First-principles data

ordered Hf0.5Zr0.5O2 (#7), germanium on the hafnium site, polar orthorhombic phase, Hf and Zr in alternate (001) planes, charge 0, atom: O with 1 Hf at 2.01 Å and 2 Zr at 2.01 to 2.13 Å, 2.8 Å from the defect / HSE06 ΔSCF on r2SCAN geometries (remark: such values missed their lab check) / core-level O 1s binding-energy shift (relative to the same site in the perfect crystal): -0.61 eV / core-level O 1s binding-energy shift (relative to the mean over O's sites in the perfect crystal): -0.37 eV
monoclinic gallium(III) oxide, complex of nitrogen on the oxygen site and a native gallium interstitial, charge +2, on the Ga site with 4 O at 1.84 to 1.87 Å and the O site with 3 Ga at 1.84 to 1.94 Å, atom: O with 4 Ga at 1.89 to 2.07 Å, 2.0 Å from the defect / HSE06 ΔSCF on r2SCAN geometries (remark: such values missed their lab check) / core-level O 1s binding-energy shift (relative to the same site in the perfect crystal): 1.27 eV / core-level O 1s binding-energy shift (relative to the mean over O's sites in the perfect crystal): 1.04 eV